First-principles data

At the r²SCAN, for the best-conducting or the mean polarisation level, Ga₂Co₃Ge (Cmmm, #65) (remark: above a zero of ε1 at 1.38 eV that is too damped to count) shows an energy of the lowest plasmon for the best-conducting or the mean polarisation of 21.39 eV.
At the r²SCAN+U with the gap of HSE06, with independent particles level, TiNiTeO₆ (P4₂nm, #102) (gap: HSE06, wavelength: 262, period: 106, width: 32, height: 158) shows a film's refractive index n at 262 nm of 2.82 and a film's extinction coefficient k at 262 nm of 0.52.
According to r2SCAN, the (11-23) surface of MoB3 (R-3m) has a surface energy of 2.76 J/m2.
According to HSE06, GeSi₂Se₆ (C2/c, #15) has a computed band gap of 2.08 eV.